According to r²SCAN+rVV10, Cu2SiSe3 (space group C2, No. 5) has a theoretical density of 5.32 g/cm3, a signed distance to the hull of all other phases (positive above) of 31 meV per atom and a cohesive energy of the solid of 3.86 eV atom⁻¹. When Cu2SiSe3 (β, monoclinic, Cc) is measured, the density is 5.15 g/cm³.
According to r²SCAN+D4, germanium monosulfide (space group P1, No. 1) has a theoretical density of 4.01 g/cm3. In the lab, GeS (amorphous) shows a density of 3.31 g/cm³.
At the DFT-r2SCAN level, Ca2P2S6 (space group P21/c) shows a theoretical density of 2.50 g/cm3, a signed distance to the hull of all other phases (positive above) of -126 meV per atom and a cohesive energy of the solid of 4.11 eV atom⁻¹.
According to r²SCAN+rVV10, Zr2Sb2S7 (space group P-3m1, No. 164) has a theoretical density of 4.15 g/cm3, a signed distance to the hull of all other phases (positive above) of 51 meV per atom and a cohesive energy of the solid of 4.63 eV atom⁻¹.
According to DFT (LDA), SnAlBa3F5 (space group R-3m, No. 166) has a theoretical density of 5.22 g/cm3.
At the r²SCAN+rVV10 level, Mo2SrN3 (space group R3m, No. 160) shows a theoretical density of 7.75 g/cm3, a signed distance to the hull of all other phases (positive above) of 180 meV per atom, a cohesive energy of the solid of 5.41 eV atom⁻¹ and a Fermi-level density of states of 0.20 per eV per atom.
At the DFT-r2SCAN level, InYO2 (space group R-3m, No. 166) shows a theoretical density of 5.46 g/cm3 and a cohesive energy of the solid of 5.65 eV atom⁻¹.
According to DFT-r2SCAN, RhCaSi (space group Pnma, No. 62) has a theoretical density of 5.28 g/cm3, a signed distance to the hull of all other phases (positive above) of 57 meV per atom, a cohesive energy of the solid of 4.91 eV atom⁻¹ and a Fermi-level density of states of 0.43 per eV per atom.
At the DFT-r2SCAN level, TlAsF6 (space group R-3) shows a theoretical density of 5.39 g/cm3, a signed distance to the hull of all other phases (positive above) of -175 meV per atom and a cohesive energy of the solid of 3.61 eV atom⁻¹.
At the DFT-r2SCAN level, Mg2Au (space group Pnma) shows a theoretical density of 7.16 g/cm3, a signed distance to the hull of all other phases (positive above) of -9 meV per atom, a cohesive energy of the solid of 2.80 eV atom⁻¹ and a Fermi-level density of states of 0.34 per eV per atom.
At the DFT-r2SCAN level, scandium oxysulfide (space group P-3m1, No. 164) shows a theoretical density of 3.78 g/cm3, a signed distance to the hull of all other phases (positive above) of 7 meV per atom and a cohesive energy of the solid of 6.67 eV atom⁻¹.
According to DFT-r2SCAN, AuBaGe (space group P6_3/mmc, No. 194) has a theoretical density of 7.98 g/cm3, a signed distance to the hull of all other phases (positive above) of 35 meV per atom, a cohesive energy of the solid of 3.84 eV atom⁻¹ and a Fermi-level density of states of 0.77 per eV per atom.
At the r²SCAN+rVV10 level, rutile stannic oxide (space group P4_2/mnm, No. 136) shows a theoretical density of 6.95 g/cm3 and a cohesive energy of the solid of 5.01 eV atom⁻¹. When it is measured, the density is 6.95 g/cm³ (298 K) and the cohesive energy is 4.76 eV per atom (heats of formation).
At the DFT-r2SCAN level, AuCu3-type In3U shows a theoretical density of 9.74 g/cm3, a signed distance to the hull of all other phases (positive above) of -129 meV per atom, a cohesive energy of the solid of 3.47 eV atom⁻¹ and a Fermi-level density of states of 0.46 per eV per atom.
According to r²SCAN+rVV10, NdCsTe4 (space group P4/nbm, No. 125) has a theoretical density of 5.71 g/cm3 and a signed distance to the hull of all other phases (positive above) of 1 meV per atom.
At the DFT-r2SCAN level, AcAlO3 (space group Pm-3m) shows a theoretical density of 8.70 g/cm3, a signed distance to the hull of all other phases (positive above) of -112 meV per atom and a cohesive energy of the solid of 6.72 eV atom⁻¹.
At the DFT-r2SCAN level, Lu2Ba3O5Se (space group P4/mmm, No. 123) shows a theoretical density of 7.10 g/cm3, a signed distance to the hull of all other phases (positive above) of 0 meV per atom and a cohesive energy of the solid of 6.08 eV atom⁻¹.
According to r²SCAN+rVV10, TlBiO2 (space group C2/c) has a theoretical density of 9.05 g/cm3, a signed distance to the hull of all other phases (positive above) of 31 meV per atom and a cohesive energy of the solid of 3.73 eV atom⁻¹.
At the DFT-PBE level, CoBe3 (space group Pm-3m) shows a theoretical density of 4.28 g/cm3, a signed distance to the hull of all other phases (positive above) of 28 meV per atom, a cohesive energy of the solid of 4.28 eV atom⁻¹ and a Fermi-level density of states of 0.57 per eV per atom.
According to DFT-r2SCAN, RhLaGe (space group Pnma, No. 62) has a theoretical density of 7.79 g/cm3, a signed distance to the hull of all other phases (positive above) of 47 meV per atom, a cohesive energy of the solid of 5.35 eV atom⁻¹ and a Fermi-level density of states of 0.26 per eV per atom.
At the r²SCAN-D4 level, the AlIn[Co(CN)6]2 framework at an applied strain of +1.2% shows a theoretical density of 1.83 g/cm3 and a largest cavity diameter of 3.62 Å.
At the DFT-r2SCAN level, Ta2LiNaO6 (space group R3, No. 146) shows a theoretical density of 7.17 g/cm3, a signed distance to the hull of all other phases (positive above) of 20 meV per atom and a cohesive energy of the solid of 6.44 eV atom⁻¹.
At the r²SCAN+rVV10 level, NpO3F (space group Immm, No. 71) shows a theoretical density of 6.97 g/cm3, a signed distance to the hull of all other phases (positive above) of 78 meV per atom and a cohesive energy of the solid of 5.60 eV atom⁻¹.
According to DFT-PBE, Tl3La5 (space group P6_3/mcm, No. 193) has a theoretical density of 7.79 g/cm3, a signed distance to the hull of all other phases (positive above) of 39 meV per atom, a cohesive energy of the solid of 3.71 eV atom⁻¹ and a Fermi-level density of states of 1.47 per eV per atom.
According to DFT-r2SCAN, Sm2O2Te (space group I4/mmm, No. 139) has a theoretical density of 7.46 g/cm3 and a signed distance to the hull of all other phases (positive above) of -159 meV per atom.
According to r²SCAN+rVV10, CsI3 (space group R-3m) has a theoretical density of 4.68 g/cm3, a signed distance to the hull of all other phases (positive above) of 22 meV per atom and a cohesive energy of the solid of 2.22 eV atom⁻¹. In experiments on CsI3 (Pnma), the density is 4.47 g/cm³.
At the DFT-r2SCAN level, ZnNi2Si2 (space group P-3m1, No. 164) shows a theoretical density of 6.37 g/cm3, a signed distance to the hull of all other phases (positive above) of 17 meV per atom, a cohesive energy of the solid of 4.40 eV atom⁻¹ and a Fermi-level density of states of 0.22 per eV per atom.
At the r²SCAN+rVV10 level, antiperovskite InSc3B (space group Pm-3m, No. 221) shows a theoretical density of 4.25 g/cm3, a signed distance to the hull of all other phases (positive above) of 89 meV per atom, a cohesive energy of the solid of 4.81 eV atom⁻¹ and a Fermi-level density of states of 0.83 per eV per atom.
According to r²SCAN+U, MnSr2O4 (space group I4/mmm, No. 139) has a theoretical density of 5.45 g/cm3.
According to DFT-r2SCAN, Ti4Ge2N3 (space group P-3m1, No. 164) has a theoretical density of 5.94 g/cm3, a signed distance to the hull of all other phases (positive above) of 87 meV per atom, a cohesive energy of the solid of 5.90 eV atom⁻¹ and a Fermi-level density of states of 0.32 per eV per atom.
At the DFT-PBE level, PbPt2 (space group Fd-3m, No. 227) shows a theoretical density of 16.87 g/cm3, a signed distance to the hull of all other phases (positive above) of 7 meV per atom, a cohesive energy of the solid of 4.81 eV atom⁻¹ and a Fermi-level density of states of 0.48 per eV per atom.
At the DFT-r2SCAN level, OsNb3 (space group P4/mmm, No. 123) shows a theoretical density of 11.60 g/cm3, a signed distance to the hull of all other phases (positive above) of 26 meV per atom, a cohesive energy of the solid of 7.14 eV atom⁻¹ and a Fermi-level density of states of 0.42 per eV per atom. In experiments on OsNb3 (Pm-3n), the density is 11.59 g/cm³.